Calculated properties

Within Ziman's formula (on r2SCAN's electron-phonon coupling, with PBEsol's spin-orbit correction), Hf2NbC3 in Immm (spin-orbit: if heavy) is found to have a temperature coefficient of the phonon-limited resistivity at 300 K (r2SCAN, with any spin-orbit correction) of 0.452 % per K. Sn2Te2Se in R-3m was studied in Ziman's formula (on r2SCAN's electron-phonon coupling, with PBEsol's spin-orbit correction), where its temperature coefficient of the phonon-limited resistivity at 300 K (r2SCAN, with any spin-orbit correction) equals 0.341 % per K. Within Ziman's formula (on r2SCAN's electron-phonon coupling, with PBEsol's spin-orbit correction), PtCa2Ge3 in P6/mmm, hexagonal (spin-orbit: if heavy) is found to have a temperature coefficient of the phonon-limited resistivity at 300 K (r2SCAN, with any spin-orbit correction) of 0.355 % per K. Pd12Sc3Pa in P4/mmm, tetragonal was studied in Ziman's formula (on r2SCAN's electron-phonon coupling, with PBEsol's spin-orbit correction), where its temperature coefficient of the phonon-limited resistivity at 300 K (r2SCAN, with any spin-orbit correction) equals 0.364 % per K. Y4ThN4 in I4/m was studied in Ziman's formula (on r2SCAN's electron-phonon coupling, with PBEsol's spin-orbit correction), where its temperature coefficient of the phonon-limited resistivity at 300 K (r2SCAN, with any spin-orbit correction) equals 0.418 % per K. RhHfLa in P4/nmm, tetragonal was studied in Ziman's formula (on r2SCAN's electron-phonon coupling, with PBEsol's spin-orbit correction), where its temperature coefficient of the phonon-limited resistivity at 300 K (r2SCAN, with any spin-orbit correction) equals 0.343 % per K. Y2Hf2N3 in C2/m was studied in Ziman's formula (on r2SCAN's electron-phonon coupling, with PBEsol's spin-orbit correction), where its temperature coefficient of the phonon-limited resistivity at 300 K (r2SCAN, with any spin-orbit correction) equals 0.419 % per K. W in Pm-3n, cubic was studied in Ziman's formula (on r2SCAN's electron-phonon coupling, with PBEsol's spin-orbit correction), where its temperature coefficient of the phonon-limited resistivity at 300 K (r2SCAN, with any spin-orbit correction) equals 0.365 % per K. Sn3NiZr5 in P6_3/mcm, hexagonal was studied in Ziman's formula (on r2SCAN's electron-phonon coupling, with PBEsol's spin-orbit correction), where its temperature coefficient of the phonon-limited resistivity at 300 K (r2SCAN, with any spin-orbit correction) equals 0.344 % per K. Sn4As3 in R-3m was studied in Ziman's formula (on r2SCAN's electron-phonon coupling, with PBEsol's spin-orbit correction), where its temperature coefficient of the phonon-limited resistivity at 300 K (r2SCAN, with any spin-orbit correction) equals 0.349 % per K. Hf3Re2Au in P4/mmm was studied in Ziman's formula (on r2SCAN's electron-phonon coupling, with PBEsol's spin-orbit correction), where its temperature coefficient of the phonon-limited resistivity at 300 K (r2SCAN, with any spin-orbit correction) equals 0.346 % per K. Y3Te4 in Pbam, orthorhombic was studied in Ziman's formula (on r2SCAN's electron-phonon coupling, with PBEsol's spin-orbit correction), where its temperature coefficient of the phonon-limited resistivity at 300 K (r2SCAN, with any spin-orbit correction) equals 0.353 % per K.